DFT results

- low-density a-InGaZnO₄ (ρ = 5.24 g/cm³), Zn atom (bonded to 4 O; 3.17 Å from the defect) at an O vacancy holding one H (charge -1; as H on metal; the missing O was bonded to 1 In, 1 Ga and 1 Zn; nearest metals In at 1.5 Å, Ga at 1.7 Å, Zn at 1.9 Å, Zn at 3.4 Å and Zn at 3.4 Å): r²SCAN (remark: not checked against measurements; a learned potential made the glass; metals trap two of the electrons, and in HSE06 such forms are almost never as stable as charge +1; without the cell's charged background, about 0.2 eV higher per unit of positive charge; with the core hole its sign may differ) initial-state zinc 1s core-electron binding energy minus its mean value in the film without defects 0.23 eV, ΔE_B(Zn 1s, initial state) with respect to the same site in the defect-free cell -0.01 eV